Simulation summary

With r2SCAN meta-GGA, we obtain for the (10-11) surface of CaZnSi (space group P-6m2) (remark: on the Zn side of (10−11), next to Ca) a barrier to splitting gaseous H2 in r2SCAN of 0.024 eV, a barrier to splitting adsorbed H2 in r2SCAN of 0.12 eV and a transition-state energy for splitting H2 in r2SCAN of 0.02 eV.

With r2SCAN meta-GGA, we obtain for the (113) surface of Ca2AuGa5 (space group Amm2) (remark: on the AuGa side of (113), next to Ca) a barrier to splitting gaseous H2 in r2SCAN of 0.244 eV, a barrier to splitting adsorbed H2 in r2SCAN of 0.35 eV and a transition-state energy for splitting H2 in r2SCAN of 0.24 eV.

With r2SCAN meta-GGA, we obtain for a Zr₄AlN₂(0001) slab (space group P6₃/mmc, #194) (remark: on (0001), with the saddle 0.36 eV below the gas) a barrier to splitting gaseous H2 in r2SCAN of 0 eV.

With r2SCAN meta-GGA, we obtain for the (001) surface of MgHg3S4 (space group I-42m) (remark: on (001), next to Hg and S) a barrier to splitting gaseous H2 in r2SCAN of 1.278 eV, a transition-state energy for splitting H2 in r2SCAN of 1.28 eV and an energy of H2's fragments side by side in r2SCAN of 0.11 eV.